Simulation summary

Sr$_3$Pt$_5$Al$_6$ intermetallic (space group Pmmn, no. 59) by r2SCAN => density of states at the Fermi level with spin-orbit coupling 0.48 per eV per atom
Sr$_2$IrPdGa$_4$ intermetallic (space group Amm2, no. 38) by r2SCAN => density of states at the Fermi level with spin-orbit coupling 0.47 per eV per atom
RbAg2HfCl8 (space group P-1) by r2SCAN+rVV10 => density of states at the Fermi level with spin-orbit coupling 0.16 per eV per atom
CsAg$_2$Sb (cesium silver antimonide) (space group R$\bar{3}$m, no. 166) by r2SCAN+rVV10 => density of states at the Fermi level with spin-orbit coupling 0.14 per eV per atom